First-principles data

Formula  System  Theory  Remark  E_seg^FS (substitutional site in bulk Cu → most stable site on either fracture surface, negative = bound) [eV]
Ni at the Σ13 symmetric tilt grain boundary of fcc Cu with boundary plane (431) and tilt axis [-111]  one solute per 0.98 nm² of boundary area  DFT (r2SCAN)  not checked against measurements  0.01